First-principles data

r2SCAN meta-GGA gives Fr3YbF6 in R-3m a DOS effective mass m_d* of the conduction band of 21 m₀, an effective conduction band density of states (300 K) of 2.5e+21 cm^-3, a splitting between the lowest CB and the next like-spin CB of 2.86 eV, a separation between E_c↑ and E_c↓ of 2.88 eV, a density-of-states mass m_d* for holes of 34 m₀ and a N_v at 300 K of 4.9e+21 cm^-3.